Computed values

formula	symmetry	theory	density [g/cm³]	energy above competing phases [meV/atom]	cohesive energy [eV/atom]
rhombohedral As2Se2S	#166	r²SCAN+rVV10	5.10	44	3.03